Calculated properties

One NH3 molecule in densified form of amorphous SiO2 (lowest-energy interstitial site of one cell, centre 1.84 Å from the nearest pristine host atom, shortest contact with the host H···O 1.84 Å) was studied in r2SCAN on r2SCAN+rVV10 geometries (remark: not checked against measurements; the glass is a bond-switching model), where its insertion energy (from the gas phase, negative when bound) equals -0.36 eV.